First-principles data

FeSi-type ruthenium monosilicide [No. 198], Re(Ru) center, 6.25% Re doping; PBE; a-axis length 4.739 Å; mean dopant–neighbour distance over the 13 closest atoms 2.719 Å; relative variation of the volume per atom 0.355 %
ordered GaAs₀.₇₅P₀.₂₅ [No. 215], S(P) center, 1/4 substitution; PBEsol; a-axis length 5.625 Å; mean dopant–neighbour distance over the 4 closest atoms 2.471 Å; relative variation of the volume per atom 1.099 %
ordered Mg₀.₂Cd₀.₈S₀.₂Te₀.₈ [No. 8]; PBE; a-axis length 15.13 Å; lattice constant b 4.571 Å; unit-cell edge length c 11.18 Å
zinc-blende gallium bismide, S(Bi) center, 1/16 substitution; r2SCAN; a-axis length 6.322 Å; mean dopant–neighbour distance over the 4 closest atoms 2.540 Å; relative variation of the volume per atom -1.482 %